{"compound": "Ti3MoRe2", "space_group": "Cmmm", "system": "(010) surface", "method": "r²SCAN", "surface energy σ [J/m2]": 2.57}